Computed values

ordered CdSe$_{0.5}$Te$_{0.5}$ (P$\bar{4}$m2), uniaxial [001] strain of -2.25%
functional: r2SCAN
computed band gap: 0.94 eV

BaEu$_{4}$Na (P4/mmm)
functional: PBEsol
computed band gap: 0.00 eV

AlTeSe (P1)
functional: AM05
computed band gap: 0.16 eV

Ti$_{2}$InB$_{6}$ (R$\bar{3}$m)
functional: HSE06
computed band gap: 0.00 eV